First-principles data

diffusion of the Si self-interstitial along the (112)[1-10] symmetric tilt grain boundary in C11b MoSi2 | DFT-r2SCAN (remark: not checked against measurements) | E_seg relative to the same defect in bulk MoSi2 (negative = bound): -4.51 eV
diffusion of the Si self-interstitial along the coincidence interface of tetragonal MoSi2(110) with N-terminated WC-type TaN(0001), matched at 4:9 surface cells, rotated by 0.1°, TaN strained by 2.8% and 2.5% | DFT-r2SCAN (remark: this method missed its lab check; an idealized interface) | E_seg relative to the same defect in bulk MoSi2 (negative = bound): -6.63 eV
diffusion of the Mo self-interstitial along the coincidence interface of tetragonal MoSi2(110) with Si-terminated 3C-SiC(111), matched at 4:9 surface cells, rotated by 0.1°, SiC strained by -2% and -2.3% | RPBE (remark: the same calculation in r2SCAN missed its lab check; an idealized interface; the defect's lowest form includes an antisite, and might come apart) | E_seg relative to the same defect in bulk MoSi2 (negative = bound): -4.90 eV
diffusion of the Si self-interstitial along the coincidence interface of tetragonal MoSi2(110) with N-terminated TiN(111), matched at 4:9 surface cells, rotated by 0.1°, TiN strained by 0.9% and 0.6% | DFT-PBEsol (remark: the same calculation in r2SCAN missed its lab check; an idealized interface) | E_seg relative to the same defect in bulk MoSi2 (negative = bound): -5.89 eV
diffusion of the Si vacancy along the coincidence interface of tetragonal MoSi2(110) with two sheets of graphene, matched at 4:13 surface cells, rotated by 13.9°, graphene strained by 2.1% and 1.8% | RPBE+D4 (remark: the same calculation in r2SCAN missed its lab check; an idealized interface) | E_seg relative to the same defect in bulk MoSi2 (negative = bound): -2.12 eV
diffusion of the Mo vacancy along the coincidence interface of tetragonal MoSi2(110) with Ru(0001), matched at 7:19 surface cells, rotated by 4.2°, Ru strained by 1.6% and 1.3% | RPBE (remark: the same calculation in r2SCAN missed its lab check; an idealized interface) | E_seg relative to the same defect in bulk MoSi2 (negative = bound): -1.53 eV
diffusion of the Mo self-interstitial along the coincidence interface of tetragonal MoSi2(110) with Ti(0001), matched at 4:9 surface cells, rotated by 0.1°, Ti strained by 2.8% and 2.5% | RPBE (remark: the same calculation in r2SCAN missed its lab check; an idealized interface; metastable, as the host can rebuild around the defect) | E_seg relative to the same defect in bulk MoSi2 (negative = bound): -5.04 eV
diffusion of the Si self-interstitial along the coincidence interface of tetragonal MoSi2(110) with N-terminated wurtzite AlN(000-1), matched at 4:9 surface cells, rotated by 0.1°, AlN strained by -2.8% and -3.1% | DFT-r2SCAN (remark: this method missed its lab check; an idealized interface) | E_seg relative to the same defect in bulk MoSi2 (negative = bound): -5.61 eV